Simulation summary

We ran EAM (force field) on the (111) surface plane of Ni (10.0 Å thin film) and found that its γ_surf is 1.44 J m-2. In experiments on Ni (Fm-3m), the mean surface energy is 1.94 J/m² (at melting point, in vacuum, zero creep). We ran DFT-PBE on the (010) surface plane of Sn4GeS3Te2 in No. 160 (8.3 Å thin film) (remark: doubtful: it includes the strain energy of another functional's geometry) and found that its γ_surf is 0.11 J m-2. When the (010) surface of AuCuSn8 in C222 (6.1 Å film) is calculated with DFT-PBEsol (remark: doubtful: it includes the strain energy of another functional's geometry), the γ_surf is 0.45 J m-2. When the (010) surface of Zr2PtNi in Amm2 (5.1 Å film) is calculated with DFT-PBEsol, the γ_surf is 2.02 J m-2. When the (100) surface plane of alpha-Pt2Si (7.9 Å thin film) is calculated with DFT-PBE (remark: doubtful: it includes the strain energy of another functional's geometry), the γ_surf is 1.61 J m-2. When the (110) surface plane of rock-salt PbTe in No. 225 (7.0 Å thin film) is calculated with DFT-PBE, the γ_surf is 0.43 J m-2. When the (010) surface plane of W3MoSi8 in No. 65 (3.9 Å thin film) is calculated with DFT (r2SCAN), the γ_surf is 2.55 J m-2. When the (11-20) surface plane of AuCu2 in No. 164 (4.1 Å thin film) is calculated with PET-OMat-S (machine-learned potential), the γ_surf is 1.25 J m-2. We ran PET-OMat-S (machine-learned potential) on the (001) surface of ScAlN2 in I41/amd (8.4 Å film) and found that its γ_surf is 1.40 J m-2. When the (100) surface of θ-Al2O3 in C2/m (11.6 Å film) is calculated with DFT-PBEsol (remark: doubtful: it includes the strain energy of another functional's geometry), the γ_surf is 1.01 J m-2. As measured, Al2O3 (phase not stated) has a mean surface energy of 0.905 J/m² (face). We ran DFT-PBEsol on the (100) surface plane of Al2GaPAs2 in No. 44 (5.9 Å thin film) and found that its γ_surf is 0.87 J m-2. When the (100) surface plane of Sr2HfZrO6 in No. 87 (8.7 Å thin film) is calculated with DFT (r2SCAN) (remark: doubtful: it includes the strain energy of another functional's geometry), the γ_surf is 1.34 J m-2. When the (11-20) surface plane of Ca2Zn2S3Se in No. 156 (6.3 Å thin film) is calculated with CHGNet 0.3.0 (machine-learned potential), the γ_surf is 0.31 J m-2. When the (010) surface plane of In4P2AsSb in No. 8 (8.6 Å thin film) is calculated with DFT-PBEsol, the γ_surf is 0.51 J m-2. When the (100) surface plane of YSc5N6 in No. 12 (13.8 Å thin film) is calculated with PET-MAD-S 1.6 (machine-learned potential), the γ_surf is 1.60 J m-2. We ran DFT-PBEsol on the (010) surface plane of InGaS3 in No. 8 (5.7 Å thin film) (remark: doubtful: it includes the strain energy of another functional's geometry) and found that its γ_surf is 0.24 J m-2. We ran DFT (LDA) on the (010) surface of FeB4 in Pnnm (10.5 Å film) (remark: doubtful) and found that its γ_surf is 4.06 J m-2. When the (11-20) surface plane of alpha-Bi (13.7 Å thin film) is calculated with SevenNet-0 (machine-learned potential), the γ_surf is 0.22 J m-2. Measurements on Bi (phase not stated) find a mean surface energy of 0.5 J/m² (513 K). When the (010) surface of Hf3CN2 in Immm (6.9 Å film) is calculated with DFT-PBE, the γ_surf is 1.57 J m-2. We ran PET-OMAD-S (machine-learned potential) on the (001) surface of KF in Fm-3m (5.4 Å film) and found that its γ_surf is 0.19 J m-2. We ran PET-OMat-S (machine-learned potential) on the (100) surface plane of Cd3SeS2 in No. 44 (6.3 Å thin film) and found that its γ_surf is 0.34 J m-2. We ran DFT (r2SCAN) on the (100) surface plane of FeB-type TiSi in No. 62 (6.5 Å thin film) (remark: doubtful: it includes the strain energy of another functional's geometry) and found that its γ_surf is 2.40 J m-2. We ran SevenNet-0+D3(BJ) (machine-learned potential) on the (11-20) surface plane of anti-CdCl2-type Cs2O (18.6 Å thin film) and found that its γ_surf is 0.30 J m-2. We ran SevenNet-l3i5 (machine-learned potential) on the (100) surface plane of LiBGeO4 in No. 82 (11.4 Å thin film) and found that its γ_surf is 1.37 J m-2. We ran PET-MAD-S 1.6 (machine-learned potential) on the (001) surface plane of fcc Pb (12.3 Å thin film) and found that its γ_surf is 0.40 J m-2. As measured, Pb (fcc, Fm-3m) has a mean surface energy of 0.61 J/m² (best value, extrapolated to 0 K). When the (11-20) surface plane of Zn5Se2Te3 in No. 160 (4.3 Å thin film) is calculated with PET-MAD-S 1.6 (machine-learned potential), the γ_surf is 0.29 J m-2. When the (111) surface plane of Cu3Au-type TiZn3 (4.5 Å thin film) is calculated with PET-OMat-S (machine-learned potential), the γ_surf is 1.16 J m-2. We ran DFT-PBE on the (100) surface of AuCu2Sn in Ama2 (4.3 Å film) (remark: doubtful: it includes the strain energy of another functional's geometry) and found that its γ_surf is 0.70 J m-2. When the (0001) surface plane of Co3Ga in No. 194 (6.1 Å thin film) is calculated with DFT (r2SCAN) (remark: doubtful: it includes the strain energy of another functional's geometry), the γ_surf is 1.48 J m-2. We ran DFT-PBE on the (010) surface of TiPdSi2 in P21/m (5.3 Å film) (remark: doubtful: it includes the strain energy of another functional's geometry) and found that its γ_surf is 1.43 J m-2. When the (010) surface of InGa4As3Sb2 in Cm (8.4 Å film) is calculated with DFT (LDA) (remark: doubtful: it includes the strain energy of another functional's geometry), the γ_surf is 0.66 J m-2. When the (010) surface plane of Ta2NbP3 in No. 38 (8.2 Å thin film) is calculated with DFT-PBEsol (remark: doubtful: the cell's symmetry or starting geometry may have kept it from a lower structure), the γ_surf is 2.77 J m-2.